compound, space group, case, theory, result
Bi12NbO20, "I23, No. 197", -, r2SCAN+rVV10, shear modulus 33 GPa; elastic modulus 83 GPa
BaBe4CaN4, "P4/nbm, No. 125", -, DD-r2SCANH with spin-orbit coupling, "smallest vertical gap relative to the band gap E_g, both from DD-r2SCANH 0.04 eV"
BaGe4O9 (barium tetragermanate), "P321, No. 150", -, DD-RSH-CAM with spin-orbit coupling, calculated E_g^dir − E_g (DD-RSH-CAM) 0.00 eV
monoclinic LaTaO4, P21/c, "neutral Ta vacancy, Ta-rich", r2SCAN meta-GGA, E_form 15.30 eV